First-principles data

Within r2SCAN, the (121) surface of La2Ni3Ge5 (Ibam) (no spin) is found to have a surface energy per unit area of 1.20 J/m².